First-principles data

compound  space group  system  theory  remark  result  experiment
orthorhombic Sn2Ti  Fddd, #70  on the lattice of MoSn2  BLYP  -  theoretical band gap 0.00 eV  -
hexagonal tin diselenide  P63/mmc, #194  -  LDA  doubtful  density of states within about 0.2 eV of the Fermi level 0.271 states/eV per atom; energy relative to the I4/mcm structure 59.44 meV/atom  -
WCo5  Cmmm  -  TM  -  net moment 0.84 μB per atom  -
trigonal Nb2WS4Se2  P3m1, #156  +3% biaxial strain in the (0001) plane  mBEEF  -  density of states within about 0.2 eV of the Fermi level 0.705 states/eV per atom  -
monoclinic silica  P21/c, #14  -2% biaxial strain in the (001) plane  HSE06  -  theoretical band gap 7.55 eV  unstrained SiO2 (amorphous): band gap = 8.9 eV (approximate)
orthorhombic Al3GaP2Sb2  Amm2, #38  -  optPBE-vdW  -  theoretical smallest direct gap 0.560 eV  -
Ac2SiI2  P-3m1  -  rev-vdW-DF2  -  elastic constant C33 26.28 GPa; elastic constant C44 7.57 GPa; Poisson's ratio (Hill average) 0.274  -
vanadium aluminum carbide MAX phase  -  -2.4% biaxial strain in the (11-20) plane  LDA  -  density of states within about 0.2 eV of the Fermi level 0.544 states/eV per atom  -
monoclinic GaAl2WHf2  C2/m, #12  +6.75% shear strain between [001] and [010]  HSE06  -  density of states within about 0.2 eV of the Fermi level 0.451 states/eV per atom; energy relative to the unstrained cell 24.24 meV/atom; shear stress 6.555 GPa  -
orthorhombic WMoNb2S8  Pmm2, #25  -  LDA  -  density of states within about 0.4 eV of the Fermi level 0.516 states/eV per atom  -
CuNCO  Cm  +3.6% uniaxial strain along [010], other dimensions held  PBEsol  -  theoretical smallest direct gap 2.660 eV  -
triclinic AlPS2Se2  P1, #1  -  HSE06  -  theoretical smallest direct gap 3.152 eV; hole mass (harmonic mean over directions) 0.961 m_e; shear modulus (Hill average) 15.46 GPa; Young's modulus (Hill average) 37.61 GPa; Poisson's ratio (Hill average) 0.216; longitudinal speed of sound in a polycrystal 3.722 km/s  -